Computed values

r²SCAN run on a-InGaZnO₄ cooled at a rate of 3 × 10¹² K/s, Ga atom (bonded to 4 O; to 5 O without the defect; 2.27 Å from the defect) at an O vacancy holding one H (charge -1; as H on metal; the missing O was bonded to 2 Ga and 2 Zn; nearest metals Zn at 1.3 Å, Zn at 1.6 Å, Ga at 2.3 Å, In at 2.8 Å and Ga at 3.2 Å) (remark: not checked against measurements; a learned potential made the glass; it may ionize in a larger cell; metals trap two of the electrons, and in HSE06 such forms are almost never as stable as charge +1; without the cell's charged background, about 0.2 eV higher per unit of positive charge; with the core hole its sign may differ) finished: initial-state Ga 1s binding-energy shift (relative to its element's mean in the defect-free film) = 0.15 eV, initial-state Ga 1s binding-energy shift (relative to the same atom without the defect) = 0.18 eV